compound	space group	case	functional	calculated band gap [eV]
Ba2CoCuN	P4/mmm	-	r2SCAN+rVV10	0.0
Pb5Hf3Ti2O15	R3m	-	DFT-HSE06	3.9
Sc2Pd3Ag	P4mm	ε_biax = +2% in the (001) plane	DFT-HSE06	0.0
Bi2WO6	Aea2	-	GLLB-SC	3.8
C5H7N11O6	P-1	at 2 GPa	DFT (LDA)	1.5
Hf2Ir2Co2InGa	P-4m2	-	r2SCAN+rVV10	0.0
Ga2Al5P7	R3m	uniaxial [11-20] strain of -1%	PBEsol+D3	1.3
Cu2GeSSe2	Cmc2_1	strained +2.25% in shear between [100] and [010]	r2SCAN0	2.0